Calculations on a free-standing (211) film of 5 cation layers cut from antipolar orthorhombic (Pbca) HfO2 (indexed on a 10.0 × 5.2 × 5.0 Å cell, at +3% biaxial strain, bare) with r2SCAN+rVV10 (remark: not checked against measurements) yield an average bond length of 2-fold coordinated O at the surface with the higher vacuum level of 2.00 Å, an average net Bader charge of O with 2 cation neighbors at the face with the higher E_vac of -1.26 e, an average bond length of 3-fold coordinated O at the surface with the higher vacuum level of 2.18 Å, an average net Bader charge of O with 3 cation neighbors at the face with the higher E_vac of -1.34 e, an average bond length of 4-fold coordinated O at the surface with the higher vacuum level of 2.21 Å and an average net Bader charge of O with 4 cation neighbors at the face with the higher E_vac of -1.34 e.
Calculations on an unsupported 6-cation-layer Hf0.5Zr0.5O2 (010) slab cleaved from the antipolar Pbca phase (indexed on a 10.0 × 5.2 × 5.1 Å cell, Hf and Zr in alternate planes, at -1.5% biaxial strain, bare) with r2SCAN+rVV10 (remark: not checked against measurements) yield a ⟨d_M–O⟩ for μ_2-O at the lower-E_vac surface of 1.98 Å, a mean Bader charge on O atoms coordinated by 2 cations on the lower-vacuum-level face of -1.24 e, a ⟨d_M–O⟩ for μ_3-O at the lower-E_vac surface of 2.14 Å and a mean Bader charge on O atoms coordinated by 3 cations on the lower-vacuum-level face of -1.34 e.